{"compound": "InGaZnO₄ in a low-density amorphous state at 5.24 g/cm³", "system": "O atom (bonded to 2 In and 2 Zn; 2.68 Å from the defect) at an O vacancy holding one H (charge -1; as H on metal; the missing O was bonded to 1 In, 1 Ga and 1 Zn; nearest metals In at 1.5 Å, Ga at 1.7 Å, Zn at 1.9 Å, Zn at 3.4 Å and Zn at 3.4 Å)", "method": "r2SCAN", "remark": "such values missed their lab check; a learned potential made the glass; metals trap two of the electrons, and in HSE06 such forms are almost never as stable as charge +1", "quadrupole coupling C_Q of ¹⁷O [MHz]": 1.78, "field-gradient asymmetry η": 0.73}